We ran G0W0@ωB97X-D3(BJ)//ωB97X-D3(BJ) on gaseous AsO2H (name: hydridodioxoarsenic) (remark: not checked against measurements) and found that its binding energy of occupied level 5, counted from the highest, with levels of like energy grouped is 20.2 eV, its binding energy of occupied level 6, counted from the highest, with levels of like energy grouped is 29.9 eV and its binding energy of occupied level 7, counted from the highest, with levels of like energy grouped is 31.1 eV.